TPSS gives cubic AgCl6Rb2Sb (Fm-3m, #225) a CBM effective mass of 0.36 m0.
GW (G0W0@LDA) predicts that PbTiO2Se (P4mm) has a calculated lowest direct bandgap of 2.084 eV.
GGA-PBEsol gives trigonal Hf2MoN4Zr (P3m1, #156) (+2.4% axial strain along [11-20] at fixed cross-section) a calculated E_gap of 0.00 eV.
PET-OMAD-S (machine-learned potential) gives orthorhombic CSiZr2 (Pmc21, #26) an enthalpy of formation of -0.58 eV/atom.
PBE+U gives monoclinic CoCr8Mg3O16 (Cm, #8) a max. atomic spin moment m_s of 2.940 μ_B.
GGA-PBE gives monoclinic ordered In0.5Al1.5O3 (Cm, #8) (-0.5% equibiaxial strain in (001)) (remark: doubtful) a direction-averaged hole mass m_h (harmonic mean) of 2.809 m0.
r²SCAN gives rhombohedral La2Te6W (R-3, #148) (under 1.5 GPa) a calculated E_gap of 0.00 eV.
rVV10 predicts that trigonal Ge2InSbTe5 (P3m1, #156) has an enthalpy of formation of -0.14 eV/atom.
vdW-DF-C09 predicts that orthorhombic Co4Fe3Ni4Pt (Pmm2, #25) has a total magnetic moment per atom of 1.43 μB per atom.
GGA-PBE predicts that orthorhombic BiGe2In3S8 (C222, #21) has a mean atomic volume of 22.9 Å³ per atom.
GGA-PBEsol gives TiNiSi2 (P4/mmm) (+1.5% biaxial strain in the (110) plane) a DOS within ~0.2 eV of E_F of 0.494 states/eV per atom, a Fermi-surface average of v_F of 4.050 10⁵ m/s, a strain energy per atom of 5.350 meV per atom and a mean in-plane stress σ_∥ (positive = tensile) of 4.646 GPa.
GGA-PBE predicts that orthorhombic Al4CuIr (Cmmm, #65) has a calculated E_gap of 0.00 eV.